{"compound": "TaSi3C4", "space_group": "Amm2", "system": "at 6 GPa", "method": "DFT-PBEsol", "average volume per atom [Å³ per atom]": 11.0}
{"compound": "PdNi3", "space_group": "I4/mmm", "system": "spins ferromagnetic", "method": "DFT-HSE06", "remark": "doubtful", "average volume per atom [Å³ per atom]": 12.4}
{"compound": "PdTa", "space_group": "Pm-3m", "method": "EAM (force field)", "average volume per atom [Å³ per atom]": 17.4}
{"compound": "Cd3Zn3Se5Te", "space_group": "P3m1", "system": "-0.8% biaxial strain in the (0001) plane", "method": "DFT-PBEsol", "average volume per atom [Å³ per atom]": 25.9}
{"compound": "Cu5Ta", "space_group": "P-62m", "system": "+1% uniaxial strain along [0001]", "method": "ADP (force field)", "remark": "doubtful: it relaxed to a cell whose proportions differ from the given one's by over 8%", "average volume per atom [Å³ per atom]": 13.9}
{"compound": "NiMnCo2Ru4", "space_group": "Amm2", "method": "DFT-r2SCAN", "remark": "doubtful", "average volume per atom [Å³ per atom]": 12.4}
{"compound": "CTi2", "space_group": "P-3m1", "method": "SevenNet-0 (machine-learned potential)", "average volume per atom [Å³ per atom]": 13.3}
{"compound": "AlPb4Ca5", "space_group": "P4/mmm", "method": "DFT-PBEsol", "average volume per atom [Å³ per atom]": 28.0}
{"compound": "Na2AgAsS4", "space_group": "Pmn21", "method": "DFT-r2SCAN", "average volume per atom [Å³ per atom]": 24.8}
{"compound": "SrPdZnAsSb", "space_group": "P4/nmm", "method": "MS-B86bl", "average volume per atom [Å³ per atom]": 22.4}
{"compound": "Al4Au3SrBaAs", "space_group": "Pmm2", "method": "DFT-PBEsol", "average volume per atom [Å³ per atom]": 21.5}
{"compound": "TiAlB4", "space_group": "P6/mmm", "method": "CHGNet 0.3.0 (machine-learned potential)", "average volume per atom [Å³ per atom]": 8.5}